Simulation summary

Mg2Cu3Ga in P63/mmc | HSE06 (remark: doubtful: it includes the strain energy of another functional's geometry) | enthalpy of formation: -0.24 eV/atom
calcium silver fluoride CaAgF4 in C2/c | PBEsol+D3(BJ) | computed maximum gap around the Fermi energy: 3.578 eV | computed E_gap (HOMO-LUMO): 0.000 eV